Calculations on Co$_{2}$CaPAs (space group I4mm) with LDA yield an average DOS within approximately ±0.2 eV of the Fermi level of 0.654 states/eV per atom, a spin polarisation near the Fermi level of 16.46 % and a maximum site-projected spin moment of 0.502 μB.